Computed values

DFT (LDA) gives a neutral vacant hafnium site (Va_Hf) (6-fold site) in hexagonal Hf4C3Ge (No. 194) (48-atom cell, chemical potentials of the pure elements) (remark: doubtful: it includes the strain energy of another functional's geometry) a formation energy E_f of 8.86 eV.

DFT-HSE06 predicts that rhombohedral SrCuBi (No. 160) (remark: doubtful: it includes the strain energy of another functional's geometry) has a ΔHf of -0.61 eV atom⁻¹.

r2SCAN+SOC gives molybdenum on the niobium site (Mo_Nb) in hexagonal NbAu2 (No. 191) (1 of 9 replaced) a DOS within ~0.4 eV of EF of 0.422 states/eV per atom.

HLE17 gives the (1 0 0) face of tetragonal Rb2SiH5F (No. 107) (11.4 Å slab) a conduction band minimum below the vacuum level of 1.75 eV.

DFT-r2SCAN predicts that the (100) surface of Rb2TiCl4Br2 (I4/mmm) (10.7 Å film) has a valence band maximum below the vacuum level of 7.01 eV.

DFT-r2SCAN predicts that lutetium on the titanium site (Lu_Ti) in cubic Laves phase TiCr2 (1 of 8 replaced) has a DOS within ~0.4 eV of EF of 0.692 states/eV per atom.

DFT-r2SCAN gives manganese on the titanium site (Mn_Ti) in cubic Ti4As3 (No. 220) (1 of 16 replaced) a DOS within ~0.4 eV of EF of 0.710 states/eV per atom, a spin polarisation of the electronic states near the Fermi level of -3.23 %, a total spin magnetic moment of the cell of 4.015 Bohr magnetons and a largest on-site spin moment of 3.790 Bohr magnetons.

PET-OMat-S (machine-learned potential) gives tetragonal W2Al5 (No. 127) a ΔHf of -0.09 eV atom⁻¹.

HSE12s gives the (1 0 0) face of tetragonal LaRhGa (No. 129) (4.3 Å slab) a WF of 3.34 eV.

AM05 predicts that Ge substituting for In (site 4 of 4) in In4Au3SnBi (P3m1) (1 in 16) (remark: doubtful: it includes the strain energy of another functional's geometry) has a ΔE_sub of 0.43 eV.

DFT-r2SCAN predicts that sulfur on the oxygen site (S_O) (site 2 of 3) in orthorhombic Na2ZnSi2O6 (No. 43) (1 of 24 replaced) has a cell parameter a of 7.161 Å, a unit-cell parameter b of 21.67 Å, a cell parameter along the c axis of 7.487 Å, a mean distance between the dopant and the closest atom of 2.062 Å and a relative variation of the volume per atom of 3.334 %.

SOGGA predicts that hexagonal MoSi2C3 (No. 186) has a DOS within ~0.4 eV of EF of 0.304 states/eV per atom.

DFT (LDA) predicts that a sheet of YTeBr (Pmmn) (1 layer) (remark: doubtful: it includes the strain energy of another functional's geometry) has a ΔHf of -1.71 eV atom⁻¹.

GFN1-xTB (tight binding) gives SiGe3C4 (Amm2) a longitudinal acoustic velocity (polycrystalline average) of 7.768 km s⁻¹, an aggregate shear-wave velocity VS of 4.436 km s⁻¹ and a Debye temperature from elastic constants of 628.7 K.

DFT-r2SCAN predicts that a neutral Mn vacancy in NaMnSi2O6 (C2/c) (40-atom cell) has a total spin magnetic moment of the cell of 9 Bohr magnetons and a largest on-site spin moment of 2.615 Bohr magnetons.

DFT (LDA) gives a sheet of SnGeBi4Te8 (P2/m) (1 layer) a valence band maximum below the vacuum level of 5.11 eV.